Computed values

A nearest-neighbor H(i)–F(i) pair in monoclinic hafnium(IV) oxide (spin state with total moment 1 μB for defect charge +1 and 0 μB for defect charge 0) was studied in HISS + one-dimensional multiphonon theory with HSE06 coupling (remark: the host also self-traps holes; near or past the s-wave limit, so it only shows fast capture; such values missed their lab check badly, and real capture can be far faster), where its direct nonradiative multiphonon hole capture cross section at T = 300 K, initial charge state 0 equals 1.9e-14 cm².